First-principles data

crystal; space group; case; theory; remark; formation energy per atom [eV/atom]; experiment
tetragonal In6Rh4La; I-42m; -; BEEF-vdW; doubtful: it includes the strain energy of another functional's geometry; -0.4; -
orthorhombic CaF2 (calcium difluoride); Pnma; -; HSE; -; -4.0; CaF2 (Fm-3m): formation enthalpy = -1228 kJ/mol (298 K)
hexagonal ScGe3; P6_3/mmc; -; PET-MAD-S 1.6 (machine-learned potential); -; -0.2; -
V9Te8; P1; -; GGA-PBEsol; -; -0.3; -
Mg2Sc3Cu; P4/mmm; -; DFT-LDA; doubtful: it includes the strain energy of another functional's geometry; -0.1; -
trigonal Cs2CeCl6 (dicesium cerium hexachloride); P-3m1; -; GGA-PBEsol; -; -2.1; Cs2CeCl6 (phase not stated): formation enthalpy = -1974.1 kJ/mol, or -2.2733 eV/atom (298 K)
tetragonal Ga2Ir4SrGe4; I-42m; -; GGA-PBEsol; -; -0.5; -
monoclinic Sn3In5Pt4Rh2; Pm; -; vdW-DF2; doubtful: it includes the strain energy of another functional's geometry; -0.2; -
Ba2ZnO3; C2/c; -; r²SCAN; -; -2.5; -
SnGe3; Imm2; -; r2SCAN+SOC; doubtful: it includes the strain energy of another functional's geometry; 0.1; -
cubic PdPtFe4; F-43m; -; MS1; doubtful: it includes the strain energy of another functional's geometry; -0.1; -
orthorhombic In2PtCu3Ce4; Amm2; -; HSE; doubtful: it includes the strain energy of another functional's geometry; -0.5; -
orthorhombic PdCu2BaO4; Ama2; -; r²SCAN; -; -1.1; -
monoclinic AgPdSr2; P2_1/m; -; GGA-PBEsol; -; -0.4; -
tetragonal Ag4TeSe5; I4/m; -; BEEF-vdW; doubtful: it includes the strain energy of another functional's geometry; 0.0; -
monoclinic Cu2RuY8; C2/m; -; MACE-MPA-0 (machine-learned potential); -; -0.2; -
NaLi2AgI4; Aem2; -; GGA-PBEsol; -; -1.1; -
rhombohedral In6Ag3Au3Ni2Cu; R3; -; BLYP; doubtful: it includes the strain energy of another functional's geometry; 0.1; -
trigonal Cd2RaP2; P-3m1; -; HSE; -; -0.6; -
TiPdNiAl; F-43m; -; r²SCAN; -; -0.7; -
rhombohedral K3Cs3As2; R-3m; -; GGA-PBEsol; -; -0.2; -
Ga3Al5As6Sb2; R3m; -; HSE; -; -0.5; -
tetragonal NiFeZrSi2; I-4m2; -; GGA-PBEsol; -; -0.8; -
monoclinic ZrHf4S5Se5; Cm; ultrathin sheet, 1 ML; MACE-MPA-0+D3(BJ) (machine-learned potential); -; -1.4; -
rhombohedral Au2Co3Ta2; R-3m; -; BEEF-vdW; -; -0.1; -
Tl2ReBr6; C2/m; sheet, 1 layer; vdW-DF2; "not the ground state; doubtful: it includes the strain energy of another functional's geometry"; -0.8; -
Ti6GaN; R-3; -; GGA-PBEsol; -; -0.7; -
monoclinic Cu2LiNa3As2; Pm; -; HSE; doubtful: it includes the strain energy of another functional's geometry; -0.5; -
monoclinic WMoV4Ti2Si4; Cm; -; PET-OMAD-S (machine-learned potential); -; -0.3; -
tetragonal Cr2LaP2; I4/mmm; -; PET-OMat-S (machine-learned potential); -; -0.8; -
KF; Pm-3m; -; HSE; -; -2.7; KF (Fm-3m): formation enthalpy = -562.6 kJ/mol (298 K)
Tl3SbAs2Te6; C2/m; -; DFT-LDA; doubtful: it includes the strain energy of another functional's geometry; -0.1; -